Simulation summary

Within r2SCAN meta-GGA, BiO2 in Pnna (remark: has imaginary modes; without LO-TO splitting) is found to have an ω_max(Γ) of 666 1/cm.

Within r2SCAN meta-GGA, Zn3MnS4 in P3m1, trigonal is found to have an rms thermal displacement of Zn atoms parallel to c at 298 K of 0.110 angstrom, an rms displacement of Zn perpendicular to c at 298 K of 0.108 angstrom, an rms thermal displacement of Mn atoms parallel to c at 298 K of 0.108 angstrom, an rms displacement of Mn perpendicular to c at 298 K of 0.120 angstrom, an rms thermal displacement of S atoms parallel to c at 298 K of 0.098 angstrom and an rms displacement of S perpendicular to c at 298 K of 0.100 angstrom.

Within r2SCAN meta-GGA, Ag2Mo3Te3O16 in C2, monoclinic is found to have a Mo–O nearest-neighbor distance of 1.71 angstrom, a Te–O nearest-neighbor distance of 1.86 angstrom and an Ag–O nearest-neighbor distance of 2.27 angstrom.

KMgP in P4/nmm, tetragonal was studied in r2SCAN meta-GGA, where its enthalpy of formation equals -0.81 eV per atom.